Calculated properties

formula; space group; system; theory; result; measured
TiO2; P3121; -; PBE; "crystallographic density Dx 2.193 g/cm3; mean nearest-neighbour distance 1.822 Å; a-axis length 5.755 Å; c 6.323 Å; Ti-site bond length averaged over the 4 nearest neighbours 1.822 Å"; TiO2 (rutile, P42/mnm): density 4.3 g/cm³ (specific gravity)
RuCoNi2Si8; No. 160; external pressure of 6 GPa; LAK; average volume per atom 13.1 Å³ per atom; -
LiAgCo2O4; No. 194; -; r²SCAN; magnetic moment per atom 0.00 μB per atom; -
FeRh6B3; No. 8; -; PBE; formation energy from the elements -0.26 eV atom⁻¹; -
hexagonal Li3P; P63/mmc; -; r²SCAN; computed lowest direct bandgap 2.562 eV; -
In2ScAlO6; No. 123; -; revTPSS; average DOS within approximately ±0.2 eV of the Fermi level 0.321 states/eV per atom; -
SnSiO4; P321; -; PBE; CBM effective mass 0.50 mₑ; -
HfNb5N6; No. 12; +0.75% strain applied along the [100] axis; SevenNet-0 (machine-learned potential); "energy relative to the unstrained structure 0.400 meV/atom; stress along the uniaxial loading direction (positive for tension) 1.524 GPa"; -